Simulation summary

We ran r2SCAN+rVV10 on a Pca2_1 HfO2 (111) slab in vacuum (5 cation layers) (polar axis ∥ c, surface O-to-Cl exchange (2 Cl per O) at a coverage of 1 exchanged O per 45 Å² on each face) (remark: not checked against measurements; the k-mesh can miss a band edge) and found that its electron affinity E_vac − EC (bulk EC, surface with positive bound polarization charge) is 2.17 eV and its electron affinity (EA) based on the bulk conduction band edge, on the face with negative polarisation charge is 4.22 eV.